Crystal	Space group	Case	Functional	Remark	Result
delafossite PdCoO2	R-3m	Sn substituting for Co, 1 in 7	PBEsol	-	density of electronic states g(E) within roughly 0.4 eV on either side of the Fermi level 0.352 states/eV per atom
MgNi5P2	Immm	(010) face, film 9.6 angstroms in thickness	BEEF-vdW	doubtful: it includes the strain energy of another functional's geometry	γ_surf 1.6 J m-2
Cr21NbV2	C2/m	-	MACE-MPA-0 (machine-learned potential)	-	V/N 12 Å^3/atom
O3Se8Te	C2	-	r2SCAN+rVV10	doubtful: the cell and its end members may not have kept one structure	ΔH_mix relative to Se2Te (C2) and Se2O (C2) 53.33 meV per atom
B2Pt5	C2/c	(110) face, film 9.0 angstroms in thickness	GAM	-	density of electronic states g(E) within roughly 0.2 eV on either side of the Fermi level 0.387 states/eV per atom
Sc2ZnAl3	P63/mmc	(10-10) surface, 9.2 Å film	HISS	doubtful: it includes the strain energy of another functional's geometry	γ_surf 1.4 J m-2
CdZn3Te4	Pmm2	-	PBEsol	-	V/N 29 Å^3/atom
Mo2S10Ta2W	Cm	sheet, thickness 1 layer	rVV10	-	density of electronic states g(E) within roughly 0.2 eV on either side of the Fermi level 0.380 states/eV per atom
Co3Ag3Cu	R3m	-	PBEsol	-	V/N 13 Å^3/atom
Ba5F2N4Ta	Cm	P dopant on a N site (4-fold site), 1-in-12 replacement	r2SCAN	-	substitution energy E_sub 0.2 eV
As5Mg3Sb	Cc	-	PET-OMAD-S (machine-learned potential)	-	V/N 22 Å^3/atom
URhAl	P-62m	Ni substituting for Rh (next to 6 Al and 3 U), 1 in 9	HSE06	doubtful: it includes the strain energy of another functional's geometry	substitution energy E_sub 1.3 eV
Co5Cr2NiS8	I-4m2	-	PBEsol+DMFT	-	largest persistent d-electron local moment in the paramagnet 0.516 Bohr magnetons; largest instantaneous d-shell magnetic moment 1.929 Bohr magnetons; ratio of the quasiparticle effective mass to the band mass 1.601
Mg4PtCu	I422	(100) surface, 6.4 Å film	HSE12s	-	workfunction 3.2 eV
Ag2Al2La	P4/nmm	(100) face, film 6.6 angstroms in thickness	r2SCAN	-	avg. NN distance r_NN 2.721 Å; film thickness measured between the outermost atomic centers 4.400 Å; minimum interatomic distance 2.475 Å
ordered Rb1.5K0.5S	P-4m2	P dopant on a S site, 1-in-8 replacement	PBEsol+D3	-	total spin magnetic moment of the cell 1 Bohr magnetons; largest local spin magnetic moment μ_spin 0.733 Bohr magnetons
Pb3SSe2	C2/c	Cl dopant on a S site, 1-in-6 replacement	PBEsol	doubtful	substitution energy E_sub -0.4 eV
IrO7Y3	Cmcm	-	SevenNet-0 (machine-learned potential)	-	formation enthalpy -2.7 eV per atom
Ag2LiS4Sb	I-4	neutral Ag antisite on the Sb site, relative to the pure elements, supercell of 32 atoms	r2SCAN	-	E_form 3.5 eV
ZrTiN	C2/m	(010) surface, 4.7 Å film	HSE06	-	workfunction 3.2 eV
Al6CoNi	R3m	(11-20) face, film 4.1 angstroms in thickness	r2SCAN	-	avg. NN distance r_NN 2.567 Å; film thickness measured between the outermost atomic centers 2.877 Å; minimum interatomic distance 2.237 Å
Cd2MnO6Sb	C2/m	In dopant on a Cd site, 1-in-8 replacement	HSE06	not the ground state	calculated maximum gap around the Fermi energy 1.609 eV; calculated ε(lowest unoccupied) − ε(highest occupied) 0.000 eV; total spin magnetic moment of the cell 17 Bohr magnetons; largest local spin magnetic moment μ_spin 4.103 Bohr magnetons
AuI6Tl	C2/m	-	LDA	doubtful: it relaxed to a cell whose proportions differ from the given one's by over 8%	V/N 35 Å^3/atom
Cu5Sn	Cmmm	(100) surface, 7.6 Å film	vdW-DF3-opt2	doubtful: it includes the strain energy of another functional's geometry	γ_surf 1.4 J m-2
Sc5Ag4In	P4/mmm	neutral Sc vacancy (site 3 of 3), 40-atom cell	r2SCAN+D3(BJ)	-	density of electronic states g(E) within roughly 0.4 eV on either side of the Fermi level 0.818 states/eV per atom
Hf2Ni2Pd2Sb4Ti	P1	Co dopant on a Ni site (site 1 of 2), 1-in-6 replacement	PBEsol	-	density of electronic states g(E) within roughly 0.4 eV on either side of the Fermi level 0.418 states/eV per atom
Co2Pt2Cu	Imm2	(010) surface, 5.4 Å film	GAM	-	density of electronic states g(E) within roughly 0.2 eV on either side of the Fermi level 1.244 states/eV per atom; spin polarisation of the electronic states near the Fermi level -70.14 %; largest local spin magnetic moment μ_spin 2.099 Bohr magnetons
Ca2NCl	P63/mmc	neutral Cl-on-N antisite, 32-atom cell, from the pure elements	r2SCAN+D4	-	E_form 1.4 eV
HfTi4N4	I4/m	Bi substituting for Ti, 1 in 16	OFR2	doubtful: it includes the strain energy of another functional's geometry	substitution energy E_sub 7.9 eV
TiNbRu2	P4/mmm	Ta substituting for Nb, 1 in 8	r2SCAN	-	substitution energy E_sub -0.3 eV
Mo3Ta2	I4/mmm	vanadium dopant on a Mo site (14-fold site), 1-in-15 replacement	HSE06	-	density of electronic states g(E) within roughly 0.4 eV on either side of the Fermi level 0.547 states/eV per atom
C3Ge6Si5	Cm	neutral missing Si atom (site 5 of 5), supercell size: 28 atoms	rev-vdW-DF2	-	density of electronic states g(E) within roughly 0.4 eV on either side of the Fermi level 0.139 states/eV per atom